First-principles data

LAK on r2SCAN geometries predicts that an O atom (neighbours Ga at 1.80 Å (which has 4 O), Zn at 1.88 Å (4 O), Zn at 1.96 Å (4 O); 2.3 Å from the defect) at interstitial H (charge 0; as H on metal; nearest metals Zn at 1.8 Å, Zn at 2.1 Å, Ga at 2.4 Å, Zn at 2.4 Å and Zn at 2.9 Å) in amorphous In-Ga-Zn oxide (In:Ga:Zn = 1:1:4) (remark: a learned potential made the glass; this form is never the stable one in HSE06) has a Ns↑ − Ns↓ in the atom's PAW sphere of 0.007 electrons and a p-projected spin density integrated over the atomic PAW sphere of 0.104 electrons.

PBEsol on HSE06 geometries predicts that an interstitial hydrogen atom complexed with a vacant carbon site in 4H-silicon carbide (4H polytype, charge 0, spin 1/2, on the quasi-cubic site of C, about Cs symmetry, nucleus: Si with 1 H at 1.75 Å and 3 C at 1.87 to 1.90 Å, with the most spin) (remark: the isotropic part lacks core polarization) has an A_iso(²⁹Si) of -309 MHz and a b(²⁹Si) (A∥ = a + 2b) of -39.4 MHz.

HSE predicts that an interstitial arsenic atom in α-aluminum fluoride (R-3c) (remark: the guest may have taken a host atom's site; this charge state isn't settled) has a nearest-neighbour distance dNN of As (neighbour: F), charge 0 of 1.77 Å and a nearest-neighbour distance dNN of As (neighbour: Al), charge -2 of 2.28 Å.

LAK + Boltzmann transport with a constant mean free path predicts that YPdGe (Imm2) (r2SCAN-relaxed structure, a < c < b) (remark: the same calculation in r2SCAN missed its lab check; so anisotropic that a polycrystal's value can lie far from the mean) has a low-field ordinary Hall constant at 295 K for a field applied along the a direction (positive if hole-like) of 2.04 ×10⁻¹⁰ m³/C, a normal Hall coefficient at 295 K (low field along b, negative for n-type conduction) of 6.74 ×10⁻¹⁰ m³/C, an ordinary Hall resistivity per unit field ρH/B at 295 K for weak B along c (negative for electron-like conduction) of 6.75 ×10⁻¹⁰ m³/C and an orientationally averaged weak-field ordinary Hall coefficient at 295 K of 5.18 ×10⁻¹⁰ m³/C.